{"formula": "Sb2AsPO8", "sg": "Pm", "xc": "DFT-r2SCAN", "remark": "doubtful: it includes the strain energy of another functional's geometry", "E_mix (ref. SbAsO4 and SbPO4, both P21/m) [meV/atom]": 5.836}